Simulation summary

trigonal Cs3SbAsI9 (#156); PBE; calculated E_g: 1.56 eV
rhombohedral Bi2FeAlO6 (#148), (0001) biaxial strain, ε = -1%; r²SCAN; calculated E_g: 1.54 eV